KRbNa2S2 (space group P4mm, tetragonal) by MS2 (remark: doubtful) => hole mass (harmonic mean over directions) 1.544 m_e
BaPdO3 (space group P6_3mc, hexagonal) by WC (remark: doubtful) => hole mass (harmonic mean over directions) 3.110 m_e